Simulation summary

SiGe7 [P-4m2] (-1% uniaxial strain along [110]) was studied in HSE06 hybrid DFT, where its average lateral strain equals 0.265 %. Within r²SCAN+D3(BJ), Ga8TeSe7 [P3m1] (-0.75% uniaxial strain along [11-20]) is found to have an average lateral strain of 0.169 %. Within r2SCAN meta-GGA, Co2NiAl [P4/mmm] (-3% uniaxial strain along [110]) is found to have an average lateral strain of 0.651 %. Within GGA-PBEsol, NbTiO4 [I-4m2] (+2% [001] uniaxial strain) is found to have an average lateral strain of -0.544 %.